{"compound": "monoclinic gallium sesquioxide", "system": "complex formed by a calcium substitutional on gallium and an indium substitutional on gallium, charge 0, spin 1/2, on the Ga site with 6 O at a mean 2.00 Å and the Ga site with 6 O at a mean 2.00 Å, about C1 symmetry, nucleus: Ca with 6 O at 2.14 to 2.32 Å, part of the defect, 2.32 Å from the atom with the most spin", "method": "HSE06 hybrid DFT", "remark": "the isotropic part lacks core polarization", "a_iso for calcium-43 [MHz]": 2.20, "anisotropic ⁴³Ca hyperfine constant b (A∥ = a + 2b) [MHz]": -0.44}
{"compound": "wurtzite AlN", "space_group": "P63mc", "system": "Ca on Al's site next to Li on Al's site, charge -2, spin 1/2, about Cs symmetry, nucleus: Ca with 5 N at 2.16 to 2.78 Å, part of the defect, 2.16 Å from the atom with the most spin", "method": "HSE06 hybrid DFT", "remark": "the isotropic part lacks core polarization", "a_iso for calcium-43 [MHz]": -22.2, "anisotropic ⁴³Ca hyperfine constant b (A∥ = a + 2b) [MHz]": -7.28}
{"compound": "bixbyite yttrium sesquioxide", "system": "complex formed by a calcium substitutional on yttrium and a silicon substitutional on yttrium, charge -1, spin 1/2, on the Y site with 6 O at a mean 2.28 Å and the Y site with 6 O at a mean 2.28 Å, about C1 symmetry, nucleus: Ca with 6 O at 2.27 to 2.71 Å, part of the defect, 6.62 Å from the atom with the most spin", "method": "r²SCAN on HSE06 geometries", "remark": "this charge is never the stable one; the isotropic part lacks core polarization", "a_iso for calcium-43 [MHz]": -0.50, "anisotropic ⁴³Ca hyperfine constant b (A∥ = a + 2b) [MHz]": -0.02}
{"compound": "wurtzite GaN", "space_group": "P63mc", "system": "Ca on Ga's site next to Sn on Ga's site, charge +1, spin 1/2, about C1 symmetry, nucleus: Ca with 5 N at 2.19 to 2.96 Å, part of the defect, 2.24 Å from the atom with the most spin", "method": "PBEsol on HSE06 geometries", "remark": "the isotropic part lacks core polarization", "a_iso for calcium-43 [MHz]": 3.39, "anisotropic ⁴³Ca hyperfine constant b (A∥ = a + 2b) [MHz]": -5.30}